Simulation summary

At the HSE06+D3(BJ) level, an O dangling bond (backed by one Al) with added H near the interface of amorphous Al2O3 on monolayer MoS2 (0.3 Å from interface 2 on the amorphous Al2O3 side) (remark: one site in one model; includes a wider rearrangement of the stack; a lower structure may be missing; a form with H as a separate proton is probably lower; not checked against measurements) shows a binding energy (positive if bound) relative to interstitial H 6.5 Å into the amorphous Al2O3 (Fermi level at the VBM of monolayer MoS2) of -1.05 eV.